Computed values

DFT (PBE) predicts that RhCo<sub>6</sub>Ni<sub>5</sub> intermetallic (space group P3m1) (uniaxial [0001] strain of -0.8%) has an atomic volume of 11.2 Å^3/atom.